InAu2Bi in No. 38
functional: WC
density of states within about 0.4 eV of the Fermi energy: 0.392 states/eV per atom

AuIn2Sn2Sb in No. 10, 1:1 superlattice
functional: v2-sregTM
density of states within about 0.4 eV of the Fermi energy: 0.413 states/eV per atom

PtAuAl in Cmmm, 1 + 1 superlattice
functional: DFT (PBEsol)
density of states within about 0.4 eV of the Fermi energy: 0.305 states/eV per atom

ordered Ti3Ta0.5Nb0.5 in No. 11, 2:2 superlattice
functional: DFT (PBEsol)
density of states within about 0.4 eV of the Fermi energy: 1.333 states/eV per atom

Ta4WRu3 in No. 123
functional: DFT (PBEsol)
density of states within about 0.4 eV of the Fermi energy: 0.870 states/eV per atom
GH: 68.78 GPa
Hill-averaged Young's modulus: 190.2 GPa
C11: 327.0 GPa
C12: 286.2 GPa
C13: 199.0 GPa

La2NiPtCu4 in Pm, 1 + 1 superlattice
functional: OFR2
density of states within about 0.4 eV of the Fermi energy: 0.524 states/eV per atom

Fe3AlSiGe in Pmma, 2 + 2 superlattice
functional: DFT (PBEsol)
density of states within about 0.4 eV of the Fermi energy: 0.705 states/eV per atom

Hf2RuRh in No. 123, 2:2 superlattice
functional: DFT (r2SCAN)
density of states within about 0.4 eV of the Fermi energy: 0.627 states/eV per atom

Au3InBiSb in Cmmm, 1 + 1 superlattice
functional: DFT (r2SCAN)
density of states within about 0.4 eV of the Fermi energy: 0.448 states/eV per atom

LaAuAlGa2 in No. 44
functional: HISS
density of states within about 0.4 eV of the Fermi energy: 0.198 states/eV per atom

Co3Al in No. 225
functional: DFT (LDA)
density of states within about 0.4 eV of the Fermi energy: 1.314 states/eV per atom
near-EF spin polarization: -64.73 %
largest on-site spin moment: 1.548 μ_B

NbMoB4 in No. 191, 1:1 superlattice
functional: hybrid DFT (HSE06)
density of states within about 0.4 eV of the Fermi energy: 0.319 states/eV per atom

TaMoC2 in No. 187, 4:4 superlattice
functional: DFT (PBEsol)
density of states within about 0.4 eV of the Fermi energy: 0.492 states/eV per atom

B1 cadmium telluride
functional: DFT (LDA)
density of states within about 0.4 eV of the Fermi energy: 0.423 states/eV per atom

LaYMgGa in No. 99
functional: DFT (r2SCAN)
density of states within about 0.4 eV of the Fermi energy: 0.712 states/eV per atom

NiAgIn4 in No. 127, 2:2 superlattice
functional: AM05
density of states within about 0.4 eV of the Fermi energy: 0.436 states/eV per atom

NiPtAuZn in No. 123, 2:2 superlattice
functional: r²SCAN+SOC
density of states within about 0.4 eV of the Fermi energy: 0.625 states/eV per atom
largest on-site spin moment: 0.792 μ_B
maximum absolute site-resolved orbital moment m_orb: 0.041 μ_B

NbPtGe in No. 62
functional: MS-PBEl
density of states within about 0.4 eV of the Fermi energy: 0.568 states/eV per atom

AgAuIn2 in No. 14, 2:2 superlattice
functional: hybrid DFT (HSE06)
density of states within about 0.4 eV of the Fermi energy: 0.293 states/eV per atom

ordered YSi1.5Ge1.5 in No. 12, 2:2 superlattice
functional: vdW-DF
density of states within about 0.4 eV of the Fermi energy: 0.350 states/eV per atom

Pd2AlSn in No. 26, 1:1 superlattice
functional: SOGGA11
density of states within about 0.4 eV of the Fermi energy: 0.270 states/eV per atom

Zr8NiPtAl2 in No. 89
functional: vdW-DF3-opt2
density of states within about 0.4 eV of the Fermi energy: 1.305 states/eV per atom

Ba4Cu3Ag3 in P2/m, 1 + 1 superlattice
functional: DFT (PBEsol)
density of states within about 0.4 eV of the Fermi energy: 0.522 states/eV per atom

HfNbSi2C4 in No. 6, 2:2 superlattice
functional: hybrid DFT (HSE06)
density of states within about 0.4 eV of the Fermi energy: 0.195 states/eV per atom